First-principles data

Crystal	Space group	Method	Remark	Result
YOI on ZrS2	-	r2SCAN+rVV10 with HSE06 band edges	-	band offset CBM(top layer) − CBM(bottom layer) 2.60 eV
Ni2HfSb	P63/mmc	GGA-PBEsol	-	calculated E_gap 0.0 eV
R-3 La4Ti3O12(0001) on P42/mnm TiO2(101), fit 2	-	r2SCAN+rVV10 with HSE06 band edges	-	band offset VBM(film) − VBM(substrate) -0.0404 eV; band offset CBM(film) − CBM(substrate) 1.08 eV
InGaAs (In content 81.25%)–In0.6875Al0.3125As0.625P0.375 heterointerface, coherently strained to (001)-oriented In0.625Al0.375As	-	HSE06 + SOC	-	band offset CBM(second layer) − CBM(first layer) 0.553 eV; band offset VBM(first layer) − VBM(second layer) 0.320 eV; calculated band gap Eg of the first layer 0.412 eV; calculated band gap Eg of the second layer 1.29 eV
P-3m1 HfS2(0001) on I41/amd HfSiO4(101)	-	r2SCAN+rVV10	-	work of separation (WoS) 0.504 J/m^2; minimum interfacial distance 2.76 Å; interface dipole (ID) -0.537 eV
Fm-3m SrSe(100) on Pm-3m Na3OCl(100), fit 2	-	r2SCAN+rVV10 with HSE06 band edges	-	band offset VBM(film) − VBM(substrate) 1.28 eV; band offset CBM(film) − CBM(substrate) 0.558 eV
hexagonal GaS(0001) on top of trigonal CaMg2Sb2(0001)	-	r2SCAN+rVV10	-	work of separation (WoS) 0.257 J/m^2; minimum interfacial distance 3.02 Å; interface dipole (ID) -0.0689 eV
trigonal HfTe2(0001) contact to hexagonal perovskite Ba5Ta4O15(0001)	-	r2SCAN+rVV10 with HSE06 band edges	this method failed a lab check: a barrier's change between two metals on one substrate	electron barrier height 2.87 eV; hole barrier height 1.48 eV